DFT results

When Be migration by the interstitial mechanism in Nb (space group Im-3m) is calculated with DFT (r2SCAN) (remark: not checked against measurements; activation energies built on it missed their lab check), the activation energy for migration in three dimensions is 0.21 eV.
We ran LAK on r2SCAN geometries on an O atom (neighbours Zn at 1.95 Å (which has 4 O), Zn at 2.02 Å (5 O), Zn at 2.06 Å (5 O), In at 2.29 Å (4 O); 2.26 Å from the defect) at an O vacancy with one H 4.0 Å away (charge -1; as H on metal; the missing O was bonded to 4 Zn; the metals nearest to the vacant site are In at 1.9 Å, Zn at 2.0 Å, Zn at 2.0 Å, Zn at 2.0 Å and In at 3.2 Å) in amorphous In-Zn oxide (In:Zn = 1:5) (remark: such values missed their lab check; a learned potential made the glass; it may ionize in a larger cell; metals trap two of the electrons, and in HSE06 such forms are almost never as stable as charge +1) and found that its ¹⁷O C_Q is 3.12 MHz and its ηQ is 0.21.